| Formula | Case | Theory | Remark | Height of the middle anion above the metals' mean at s = 5.07 Å [Å] |
|---|---|---|---|---|
| α-In₂Se₃-type monolayer In₂Se₂Te (Se-In-Se-In-Te, bottom to top) | uniform switching at fixed lattice from fourfold-below, sixfold-above, s = path length summed over all atoms, polar form having its fourfold metal below | r2SCAN+rVV10 | not checked against measurements; rough, as the gap is nearly or fully closed | -0.43 |